First-principles data

Crystal; Symmetry; experiment; Functional; Formation energy [eV atom⁻¹]
monoclinic calcium dioxide; No. 15; CaO2 (CaC2 type, I4/mmm): formation enthalpy -157.5 kcal/mol, or -2.277 eV/atom (298 K); r2SCAN meta-GGA; -2.16
orthorhombic CaPtHf2O6; No. 65; -; r²SCAN+rVV10; -3.06